compound	space group	functional	calculated electronic band gap [eV]
In2AlGaO6	Cm	HSE06@PBE	2.98
TiSiC2	P3m1	HSEsol	1.56